DFT results

[DFT (r2SCAN)] Ag₇Ir (Fm3̄m): volume = 16.8 Å³/atom
[DFT (r2SCAN)] Ti7Cu (I4/mmm): volume = 16.5 Å³/atom
[DFT-PBEsol] GaPd₈Ni₂ (C2/m), magnetic moments reversed on every other (110) plane: volume = 13.8 Å³/atom
[DFT-PBEsol] Cu₂AuFrS₂ (C2/m): volume = 27.9 Å³/atom